DFT results

Calculations on B(Al)-Y(Al) in w-aluminum nitride (Q = -1, S = 1/2, point group ~Cs) with r2SCAN on HSE06 geometries yield a net unpaired spin on all aluminum atoms combined of 0.27 electrons, a net unpaired spin on all boron atoms combined of 0.43 electrons, a net unpaired spin on all nitrogen atoms combined of 0.28 electrons and a net unpaired spin on all yttrium atoms combined of 0.03 electrons.

With r2SCAN on HSE06 geometries, we obtain for N on O's site next to a vacancy of O in theta-Al2O3 (C2/m) (charge 0, spin 1/2, on the O site with 3 Al at a mean 1.83 Å and the O site with 4 Al at a mean 1.93 Å, about Cs symmetry) (remark: this charge is never the stable one) a net unpaired spin on all aluminum atoms combined of 0.68 electrons, a net unpaired spin on all nitrogen atoms combined of 0.04 electrons and a net unpaired spin on all oxygen atoms combined of 0.28 electrons.